Simulation summary

Within r2SCAN, Ca$_4$Au$_3$Bi in I4/mmm is found to have a unscreened plasma energy of free electrons of 4.20 eV, a least unscreened plasma energy over polarisations of 4.08 eV, a lowest plasmon of 11.07 eV, a plasmonic quality −ε1/ε2 at 633 nm of 0.64, a sunlight absorbed by an opaque piece of 41 % and a daylight through a 10 nm film of 33 %.
Within r2SCAN, Ca$_3$YAl$_8$ in P3m1 is found to have a unscreened plasma energy of free electrons of 4.16 eV, a least unscreened plasma energy over polarisations of 4.07 eV, a lowest plasmon of 13.45 eV, a plasmonic quality −ε1/ε2 at 633 nm of 0.06, a sunlight absorbed by an opaque piece of 35 % and a daylight through a 10 nm film of 21 %.
ScPd$_2$Al in P4/mmm was studied in r2SCAN, where its unscreened plasma energy of free electrons equals 6.04 eV, its least unscreened plasma energy over polarisations equals 5.91 eV, its lowest plasmon equals 13.32 eV, its plasmonic quality −ε1/ε2 at 633 nm equals 0.84, its sunlight absorbed by an opaque piece equals 38 % and its daylight through a 10 nm film equals 52 %.
Pd$_5$CuZn$_6$ in Cmmm was studied in r2SCAN, where its unscreened plasma energy of free electrons equals 7.06 eV, its least unscreened plasma energy over polarisations equals 6.03 eV, its plasmonic quality −ε1/ε2 at 633 nm equals 1.0, its sunlight absorbed by an opaque piece equals 29 %, its daylight through a 10 nm film equals 43 % and its width of hyperbolic range equals 0.00 eV.
Within r2SCAN, CeMg2Si2 in P4/mmm is found to have a unscreened plasma energy of free electrons of 1.60 eV, a least unscreened plasma energy over polarisations of 1.39 eV, a lowest plasmon of 14.39 eV, a sunlight absorbed by an opaque piece of 46 %, a daylight through a 10 nm film of 22 % and a width of hyperbolic range of 0.00 eV.
Within r2SCAN, Y4Pt3 in R-3 is found to have a unscreened plasma energy of free electrons of 2.13 eV, a least unscreened plasma energy over polarisations of 2.04 eV, a lowest plasmon of 11.89 eV, a plasmonic quality −ε1/ε2 at 633 nm of 0.36, a sunlight absorbed by an opaque piece of 42 % and a daylight through a 10 nm film of 32 %.
Nb$_2$MnCo$_9$ in P4/mmm was studied in r2SCAN, where its unscreened plasma energy of free electrons equals 3.25 eV, its least unscreened plasma energy over polarisations equals 2.77 eV, its lowest plasmon equals 15.77 eV, its sunlight absorbed by an opaque piece equals 37 %, its daylight through a 10 nm film equals 12 % and its width of hyperbolic range equals 0.00 eV.
Within r2SCAN, L10 Ni$_2$FeGa in I4/mmm is found to have a unscreened plasma energy of free electrons of 6.55 eV, a least unscreened plasma energy over polarisations of 6.44 eV, a lowest plasmon of 16.51 eV, a sunlight absorbed by an opaque piece of 38 %, a daylight through a 10 nm film of 20 % and a width of hyperbolic range of 0.00 eV.